HSE06 on r²SCAN geometries gives a Ga atom (bonded to 5 O at 1.83 to 2.22 Å) in amorphous In-Ga-Zn-O (In:Ga:Zn = 2:3:1) (defect-free, quenched sample 3) (remark: such values missed their lab check; a learned potential made the glass) a ⁷¹Ga quadrupolar coupling constant C_Q of -19.3 MHz. HSE06 on r²SCAN geometries predicts that a Ga atom (bonded to 5 O; 3.91 Å from the defect) at an O vacancy holding one H (charge -1; as H on metal; the missing O was bonded to 1 In and 3 Ga; nearest metals Ga at 1.7 Å, Ga at 1.9 Å, Ga at 2.2 Å, In at 2.5 Å and Ga at 3.4 Å) in amorphous indium-gallium oxide (1:2 In:Ga) (remark: such values missed their lab check; a learned potential made the glass; it may ionize in a larger cell; metals trap two of the electrons, and in HSE06 such forms are almost never as stable as charge +1) has a ⁷¹Ga quadrupolar coupling constant C_Q of 15.9 MHz. LAK on r²SCAN geometries gives a Ga atom (bonded to 6 O; 2.78 Å from the defect) at interstitial H (charge -1; as a hydroxyl; nearest metals Ga at 2.4 Å, In at 2.5 Å, In at 2.6 Å, Ga at 2.6 Å and Ga at 2.8 Å) in amorphous indium-gallium oxide (1:1 In:Ga) (remark: such values missed their lab check; a learned potential made the glass; it may ionize in a larger cell; metals trap two of the electrons, and in HSE06 such forms are almost never as stable as charge +1; includes a lasting rearrangement of the glass) a ⁷¹Ga quadrupolar coupling constant C_Q of -16.6 MHz. HSE06 on r²SCAN geometries gives a Ga atom (bonded to 5 O; 3.26 Å from the defect) at interstitial H (charge -1; as H on metal; nearest metals Ga at 1.7 Å, Ga at 1.9 Å, Ga at 2.7 Å, Ga at 3.3 Å and Ga at 3.4 Å) in amorphous gallium-zinc oxide (5:1 Ga:Zn) (remark: such values missed their lab check; a learned potential made the glass; usually not the lowest form at this charge) a ⁷¹Ga quadrupolar coupling constant C_Q of -9.2 MHz. r2SCAN predicts that a Ga atom (bonded to 4 O; 3.83 Å from the defect) at an O vacancy holding one H (charge +1; as H on metal; the missing O was bonded to 1 Ga and 3 Zn; nearest metals Zn at 1.9 Å, Zn at 1.9 Å, Ga at 2.0 Å, Zn at 2.4 Å and Zn at 3.7 Å) in amorphous Ga-Zn oxide (Ga:Zn = 1:1) (remark: such values missed their lab check; a learned potential made the glass) has a ⁷¹Ga quadrupolar coupling constant C_Q of -14.3 MHz and a quadrupolar asymmetry parameter ηQ of 0.73. LAK on r²SCAN geometries gives a Ga atom (bonded to 4 O; 3.81 Å from the defect) at interstitial H (charge -1; as a hydroxyl; nearest metals Ga at 2.4 Å, Zn at 2.5 Å, Ga at 2.7 Å, Zn at 2.8 Å and Ga at 2.9 Å) in amorphous gallium-zinc oxide (2:1 Ga:Zn) (remark: such values missed their lab check; a learned potential made the glass; metals trap two of the electrons; includes a lasting rearrangement of the glass) a ⁷¹Ga quadrupolar coupling constant C_Q of -17.3 MHz. LAK on r²SCAN geometries predicts that a Ga atom (neighbours O at 1.84, 1.97, 1.99 and 2.19 Å; H at 1.56 Å; nearest metal Ga at 3.07 Å; 1.56 Å from the defect) at an O vacancy with one H 2.9 Å away (charge -1; as H on metal; the missing O was bonded to 2 Ga and 1 Zn; the metals nearest to the vacant site are In at 2.1 Å, In at 2.1 Å, Zn at 2.2 Å, Zn at 3.3 Å and Ga at 3.4 Å) in amorphous In-Ga-Zn-O (In:Ga:Zn = 2:1:2) (remark: such values missed their lab check; a learned potential made the glass; it may ionize in a larger cell; metals trap two of the electrons, and in HSE06 such forms are almost never as stable as charge +1; includes a lasting rearrangement of the glass; the sign means little, as η is near 1) has a ⁷¹Ga quadrupolar coupling constant C_Q of 18.7 MHz and a quadrupolar asymmetry parameter ηQ of 0.93. HSE06 on r²SCAN geometries gives a Ga atom (bonded to 5 O; 3.92 Å from the defect) at an O vacancy holding one H (charge -1; as H on metal; the missing O was bonded to 3 In and 1 Zn; nearest metals In at 1.7 Å, Zn at 1.7 Å, In at 2.1 Å, In at 2.5 Å and Ga at 3.6 Å) in amorphous InGaZnO4 (remark: such values missed their lab check; a learned potential made the glass; it may ionize in a larger cell; metals trap two of the electrons, and in HSE06 such forms are almost never as stable as charge +1) a ⁷¹Ga quadrupolar coupling constant C_Q of -13.7 MHz. r2SCAN gives a Ga atom (bonded to 4 O; 3.26 Å from the defect) at an O vacancy (charge +2; the missing O was bonded to 2 Ga and 1 Zn; nearest metals Ga at 1.6 Å, Ga at 2.0 Å, Zn at 2.4 Å, Ga at 3.3 Å and Zn at 3.3 Å) in amorphous In-Ga-Zn-O (In:Ga:Zn = 1:3:6) (remark: such values missed their lab check; a learned potential made the glass; includes a lasting rearrangement of the glass; the sign means little, as η is near 1) a ⁷¹Ga quadrupolar coupling constant C_Q of 15.6 MHz and a quadrupolar asymmetry parameter ηQ of 0.98. LAK on r²SCAN geometries gives a Ga atom (bonded to 5 O; to 4 O without the defect; 2.33 Å from the defect) at interstitial H (charge -1; as a hydroxyl; nearest metals Ga at 2.3 Å, Ga at 2.5 Å, In at 2.6 Å, In at 3.1 Å and In at 3.2 Å) in amorphous In-Ga-Zn oxide (In:Ga:Zn = 3:2:1) (remark: such values missed their lab check; a learned potential made the glass; metals trap two of the electrons, and in HSE06 such forms are almost never as stable as charge +1; includes a lasting rearrangement of the glass) a ⁷¹Ga quadrupolar coupling constant C_Q of -11.3 MHz. r2SCAN predicts that a Ga atom (bonded to 4 O; 2.98 Å from the defect) at interstitial H (charge +1; as a hydroxyl; nearest metals Zn at 2.4 Å, In at 2.5 Å, Zn at 2.7 Å, In at 2.7 Å and Ga at 3.0 Å) in amorphous In-Ga-Zn-O (In:Ga:Zn = 2:1:3) (remark: such values missed their lab check; a learned potential made the glass; includes a lasting rearrangement of the glass) has a ⁷¹Ga quadrupolar coupling constant C_Q of -9.7 MHz and a quadrupolar asymmetry parameter ηQ of 0.84. HSE06 on r²SCAN geometries predicts that a Ga atom (bonded to 4 O; 3.10 Å from the defect) at interstitial H (charge +1; as a hydroxyl; nearest metals In at 2.7 Å, In at 2.7 Å, In at 2.8 Å, Ga at 3.1 Å and In at 3.5 Å) in amorphous indium-gallium oxide (3:1 In:Ga) (remark: such values missed their lab check; a learned potential made the glass) has a ⁷¹Ga quadrupolar coupling constant C_Q of -9.7 MHz.